Formula, Space group, System, Functional, Remark, Result
Au2 Y1 Zr1, Amm2, -, r²SCAN, -, Zr-site Vzz 0.17 ×10²¹ V/m²; Zr quadrupolar coupling constant CQ (absolute value) 0.718 MHz; highest zero-field quadrupole resonance frequency of the Zr nuclei 0.194 MHz
Cr1 Nb1 Si1, Pnma, -, r2SCAN + SOC, -, magnetocrystalline anisotropy energy per unit volume 0.11 MJ/m³; magnetocrystalline anisotropy (MCA) 0.031 meV per magnetic atom
Au1 Pd1 Ti4, P4/mmm, Au-197 Mossbauer data, r²SCAN, -, Au quadrupole splitting -2.28 mm/s; Au-site Vzz -21.5 ×10²¹ V/m²; EFG asymmetry parameter η at the Au site 0.00
CsBiHgTe3, Cmcm, -, r2SCAN+rVV10, -, Hg-site Vzz -12.5 ×10²¹ V/m²; EFG asymmetry parameter η at the Hg site 0.66; Hg quadrupolar coupling constant CQ (absolute value) 117 MHz; highest zero-field quadrupole resonance frequency of the Hg nuclei 62.8 MHz
Zn4MnSe5, Cm, -, r²SCAN, -, "square root of the a-axis mean-square displacement of Zn at 298 K 0.116 Å; rms displacement of Zn along the b axis at 298 K 0.116 Å; root mean square atomic displacement (Zn, ∥ c, 298 K) 0.116 Å; square root of the a-axis mean-square displacement of Mn at 298 K 0.116 Å; rms displacement of Mn along the b axis at 298 K 0.125 Å; root mean square atomic displacement (Mn, ∥ c, 298 K) 0.116 Å"
Nb2 Se8 Ta1 V1, R3m, -, r2SCAN + SOC, -, Ta orbital magnetic moment (spin quantization axis along a) -0.012 μ_B
Ni2 Pd6 Pt1, C2/m, -, r²SCAN, -, Pt-site Vzz -3.08 ×10²¹ V/m²; EFG asymmetry parameter η at the Pt site 0.17
O7 Se1 Te2, Pmn2_1, "copper at an interstitial site (Cu_i), chemical potentials set by the host's decomposition products", r2SCAN+rVV10 with HSE06 band edges, further charges may be stable, formation energy at the VBM for charge state +1 -0.26 eV
Co5 Mn6 Zn1, Cmmm, -, r2SCAN + SOC, -, zinc orbital moment m_orb for S ∥ c -0.004 μ_B; Zn orbital magnetic moment (spin quantization axis along a) -0.004 μ_B
Ni1 Pt3, P-6m2, -, r²SCAN, -, Ni 3d PDOS at EF (states/eV/Ni atom) 0.50; Pt 5d PDOS at EF (states/eV/Pt atom) 0.89
Sb8 Te9, R-3m, -, r2SCAN + SOC, "The undoped crystal's own electrons and holes change the coefficient by 10 μV/K or more up to 10¹⁹ per cm³ at 300 K, up to 10²⁰ at 600 K and up to 10²⁰ at 900 K, and the second set's often at heavier doping and lower temperature too. Those values, of which some even have their sign reversed, hang on the overlap, and on giving electrons and holes the same relaxation time. r2SCAN can close a real gap. HSE06 gives these bands no gap", "thermopower S (undoped, T = 900 K) -8 uV/K"
Al1 Au1 Pd1, P-62m, Au-197 Mossbauer data, r²SCAN, -, Au quadrupole splitting -0.99 mm/s; Au-site Vzz -8.24 ×10²¹ V/m²; EFG asymmetry parameter η at the Au site 0.92
Bi2 O5 Sr2, P2_1/m, "tin atom occupying a bismuth lattice site (Sn_Bi), 2e site, x = 0.62, y = 0.25, z = 0.04, in the growth limit that most favours the defect", r2SCAN with HSE06 band edges, -, formation energy at the VBM for charge state +1 -0.34 eV
Cs2Mo3O9(SeO3), P63, -, r²SCAN, -, "root mean square atomic displacement (O, ∥ c, 298 K) 0.123 Å; O RMS displacement ⊥ c at 298 K 0.111 Å"
Ba3Sn2O7, I4/mmm, holes, HSE06 + SOC, -, thermopower S with 1e+18 carriers/cm³ at 600 K 808 uV/K; thermopower S with 1e+19 carriers/cm³ at 600 K 610 uV/K; thermopower S with 1e+20 carriers/cm³ at 600 K 412 uV/K; thermopower S with 1e+21 carriers/cm³ at 600 K 216 uV/K
monolayer BiOI/VSe2, -, -, r2SCAN+rVV10, -, sheet-induced vacuum level shift -0.121 eV